1. amorphous InGaZnO4 with 6.9 OH per nm², surface Ga atom (bonded to 4 O; 1.7 Å below the adsorbate-free surface's top heavy atom; one of 2 alike) beside the adsorbed product of the step O-H* + O-Mg(C5H5)* → (O)2Mg* + CpH (earlier: MgCp2 binds at O-H and loses Cp as CpH), coverage 0.86 per nm²: r²SCAN on r²SCAN+rVV10 geometries (remark: one small patch, and a learned potential made the glass; the surface is metastable, as it has a lower form; the product may have lower forms) ground-state QTAIM charge of Ga 1.86 e, q_Bader(Ga) with the core hole (hole charge included) 2.23 e, range of initial-state Ga 2p3/2 core-level shifts among like atoms (max − min) 0.08 eV